[r2SCAN] BaSn4 in Cmcm: bulk modulus = 42 GPa
[r2SCAN] Hf2SnO6 in P21/c: bulk modulus = 203 GPa